DFT results

We ran DFT (r2SCAN) on the magnesium rhodium silicide Mg2RhSi (P63/mmc) and found that its main component Vzz of the EFG tensor at Mg is -0.05 ×10²¹ V/m², its asymmetry parameter of the electric field gradient at Mg is 0.00, its Mg NQCC (absolute value) is 0.264 MHz, its highest zero-field quadrupole resonance frequency of the Mg nuclei is 0.079 MHz, its main component Vzz of the EFG tensor at Rh is -0.69 ×10²¹ V/m² and its asymmetry parameter of the electric field gradient at Rh is 0.00. We ran DFT (r2SCAN) on intermetallic HfMoAl (Imma) and found that its main component Vzz of the EFG tensor at Hf is -8.19 ×10²¹ V/m², its asymmetry parameter of the electric field gradient at Hf is 0.30, its Hf NQCC (absolute value) is 667 MHz, its highest zero-field quadrupole resonance frequency of the Hf nuclei is 142 MHz, its main component Vzz of the EFG tensor at Mo is 3.46 ×10²¹ V/m² and its asymmetry parameter of the electric field gradient at Mo is 0.14. When intermetallic Fe2Pd3Au3 (Pmmm) is calculated with DFT (r2SCAN), the main component Vzz of the EFG tensor at Fe is 9.85 ×10²¹ V/m² and the asymmetry parameter of the electric field gradient at Fe is 0.18. We ran DFT (r2SCAN) on Ag2Au8In3 (C2/m) and found that its main component Vzz of the EFG tensor at Ag is 0.91 ×10²¹ V/m² and its asymmetry parameter of the electric field gradient at Ag is 0.41.